MoSeTe (P-6m2) was studied in rev-vdW-DF2, where its lattice constant a equals 3.422 Å, its lattice constant c equals 13.59 Å, its density equals 7.289 g/cm³, its mean distance to the nearest neighbour equals 2.642 Å, its shortest distance from Mo to its first shell of neighbours equals 2.565 Å and its longest distance from Mo to its first shell of neighbours equals 2.719 Å.